Experimentally, Se (amorphous, glassy) at ambient pressure has a refractive index of 2.78 (at 589.3 nm).
Q: What does revTPSS give for rhombohedral elemental selenium (Se) (space group #166) (at 1.5 GPa)?
A: The refractive index at a wavelength of 193 nm is 1.755 and the absorption index k at 193 nm is 1.059.

Q: What does SOGGA give for tetragonal MgFe2MnN (space group #123) (under biaxial strain of -1% in the (001) plane)?
A: The net magnetic moment μ is 0.77 μB/atom.

Q: What does GFN1-xTB (tight binding) give for monoclinic ordered Hf0.25Ti0.75Se2 (space group #12) (under biaxial strain of -0.75% in the (001) plane) (remark: doubtful: it relaxed to a cell whose proportions differ from the given one's by over 8%)?
A: The volume per atom is 20.2 A^3/atom.

Task: estimate the MS-B86bl result for cubic Co7Fe (space group #225) (under biaxial strain of +2% in the (001) plane).
Answer: volume per atom 11.1 A^3/atom